Simulation summary

Hf6AlN (R-3), (11-20) surface, 8.3 Å film by mBEEF -> work function Φ 3.65 eV
intermetallic NbRu$_6$Al$_5$ (Immm), (001)-oriented surface, film thickness 19.1 Å by SG4 -> work function Φ 4.66 eV
La2NiGa6 (Fm-3m), (111) surface, 5.1 Å film by PBEsol -> work function Φ 3.24 eV
intermetallic ZrV$_2$Ga$_4$ (I4/mmm), (101)-oriented surface, film thickness 8.0 Å by r2SCAN -> work function Φ 4.66 eV
Ga$_2$PAs, (0001)-oriented film, thickness: approx. 13 Å by WC -> work function Φ 4.15 eV
intermetallic MgAgBi (P4/nmm), (001)-oriented surface, film thickness 20.6 Å by r2SCAN (remark: doubtful) -> work function Φ 3.69 eV
Zr2Ti2BiSb (I4mm), (100) surface, 4.0 Å film by r2SCAN -> work function Φ 3.63 eV
Ta$_4$MoC$_4$ (tantalum molybdenum carbide) (I4/m), (100)-oriented surface, film thickness 13.8 Å by HSE06 -> work function Φ 3.56 eV
intermetallic Mg$_3$Y$_3$PtPd$_2$ (P$\bar{6}$2m), (10$\bar{1}$0)-oriented surface, film thickness 12.6 Å by WC -> work function Φ 2.54 eV
Zr$_2$Ta$_3$Ge$_4$ (zirconium tantalum germanide) (P2$_1$/c), (010)-oriented surface, film thickness 10.4 Å by BEEF-vdW -> work function Φ 3.88 eV
ZrTiGe (zirconium titanium germanide) (I4/mmm), (001)-oriented surface, film thickness 7.4 Å by PBEsol -> work function Φ 3.29 eV
AlB2-type molybdenum diboride, (11$\bar{2}$0)-oriented surface, film thickness 7.5 Å by optB86b-vdW -> work function Φ 5.42 eV